Calculated properties

aluminum (space group No. 225), cleavage along a (111) plane doped with Bi at Al sites, 3.63 Bi per nm² or 1 per 4 primitive cells of the plane, neutral cell, cut between atomic planes 2.30 Å apart
functional: r²SCAN
remark: the guests' form in the crystal is probably only metastable
unrelaxed E_sep (opening δ = 0.25 Å): 0.084 J m⁻²
unrelaxed E_sep (opening δ = 0.45 Å): 0.233 J m⁻²
unrelaxed E_sep (opening δ = 0.65 Å): 0.388 J m⁻²
unrelaxed E_sep (opening δ = 0.9 Å): 0.563 J m⁻²
unrelaxed E_sep (opening δ = 1.4 Å): 0.830 J m⁻²
unrelaxed E_sep (opening δ = 2.2 Å): 1.071 J m⁻²

Zn (space group #194), decohesion between adjacent (10-10) planes, cleaved between atomic layers spaced 1.51 Å apart
functional: r²SCAN
unrelaxed E_sep (opening δ = 1.05 Å): 1.294 J m⁻²
unrelaxed E_sep (opening δ = 1.4 Å): 1.554 J m⁻²
unrelaxed E_sep (opening δ = 1.9 Å): 1.766 J m⁻²
unrelaxed E_sep (opening δ = 2.6 Å): 1.919 J m⁻²
unrelaxed E_sep (opening δ = 3.6 Å): 2.008 J m⁻²
energy per unit area to pull the two halves far apart without relaxation: 2.033 J m⁻²